Computed values

crystal	case	theory	remark	IAO atomic charge of oxygen in the electronic ground state [e]
Al2O3-covered, cation-terminated In0.5Ga0.5As(001)	O atom (bonded to 3 Al at 1.79 to 1.89 Å; 2.8 Å from the defect's centre; 2.6 Å into the amorphous Al2O3 from the interface) at an O vacancy (charge 0; 0.8 Å into the amorphous Al2O3 from the interface) in a stack	HSE	one small model of the interface; the alloy is an ordered stand-in; atoms move off their sites	-0.88
SiO2 on (111) silicon (model 2)	O atom (bonded to 3 Si at 1.75 to 1.89 Å; 1.8 Å from the defect's centre; 1.4 Å into the amorphous SiO2 from the interface) at a Si dangling bond (backed by three O) (charge +1; 1.0 Å into the amorphous SiO2 from the interface) in a stack	HSE	one small model of the interface	-0.82